Simulation summary

Lead at the silicon position (site 2 of 2) in SnSiGe2 (space group No. 115) (1 of 6 replaced) was studied in DFT (LDA), where its calculated HOMO-LUMO gap equals 0.000 eV.
Within DFT (PBEsol), the (110) surface of Zr5Ru4Ni (space group P4/mmm) (6.8 Å film) is found to have a calculated bandgap of 0.00 eV.